First-principles data

When LaNb(PO₄)₂(SO₄) (Cc) is calculated with r2SCAN, the La 5d orbital occupancy per atom is 1.1, the band center ε_5d − E_VBM of occupied La states is -3.74 eV, the La 4f orbital occupancy per atom is 0.2, the band center ε_4f − E_VBM of occupied La states is -2.38 eV, the Nb 4d orbital occupancy per atom is 2.5 and the band center ε_4d − E_VBM of occupied Nb states is -4.91 eV.
We ran r2SCAN on ordered Mg₀.₇₅Cd₀.₂₅O (Pmmm) and found that its C44 is 109 GPa, its C55 is 79.3 GPa and its C66 is 112 GPa.
When Ti₂Ga (Cmcm) is calculated with r2SCAN, the C11 is 156 GPa, the C12 is 83.7 GPa, the C13 is 95.5 GPa, the C22 is 211 GPa, the C23 is 47.8 GPa and the C33 is 206 GPa.
When KHoMo2O8 (Pbcn) is calculated with r2SCAN, the electric field gradient Vzz at K is 1.43 ×10²¹ V/m², the EFG asymmetry parameter η at the K site is 0.39, the absolute value of the nuclear quadrupole coupling constant of potassium is 2.09 MHz, the highest pure quadrupole resonance frequency of potassium is 1.07 MHz, the electric field gradient Vzz at Mo is -8.73 ×10²¹ V/m² and the EFG asymmetry parameter η at the Mo site is 0.42.
We ran r2SCAN+rVV10 on Cs₂RbTlO₃ (C2/m) and found that its theoretical smallest valence-to-conduction band separation at the same k-point is 2.15 eV and its theoretical band gap in the presence of spin-orbit coupling is 2.06 eV.
We ran r2SCAN on TiRhPtSn (I-4m2) and found that its formation energy from the elements is -0.73 eV/atom.
When SrCa₈Mg₄ (I4/mmm) is calculated with r2SCAN, the minimum Mg–Mg interatomic distance is 3.40 Å, the nearest-neighbour bond length d(Ca–Mg) is 3.47 Å and the nearest-neighbour bond length d(Sr–Ca) is 4.11 Å.
When SiBr2 (C2/c) is calculated with r2SCAN+rVV10, the average partial charge on silicon by Bader partitioning is 1.33 e and the average partial charge on bromine by Bader partitioning is -0.67 e.
We ran r2SCAN shifted to the HSE06 gap + spin-orbit coupling on BiSBr (Pnma) and found that its refractive index extrapolated to infinite wavelength is 2.83, its electronic contribution to the dielectric constant is 7.98, its 589 nm refractive index is 3.39, its static electronic birefringence is 0.158, its 589 nm birefringence is 0.196 and its threshold energy for direct absorption of 1 per micrometer is 2.06 eV.
We ran r2SCAN on Sc₂NiCuGa₄ (Amm2) and found that its C11 is 180 GPa, its C12 is 101 GPa, its C13 is 59.8 GPa, its C22 is 213 GPa, its C23 is 51.5 GPa and its C33 is 215 GPa.
We ran r2SCAN on Li2BeGeO4 (I-4) and found that its nearest-neighbour bond length d(Be–O) is 1.65 Å, its nearest-neighbour bond length d(Ge–O) is 1.76 Å and its nearest-neighbour bond length d(Li–O) is 1.96 Å.
We ran r2SCAN + spin-orbit coupling on arsenic oxychloride (C2) and found that its r2SCAN gap with SOC is 3.63 eV.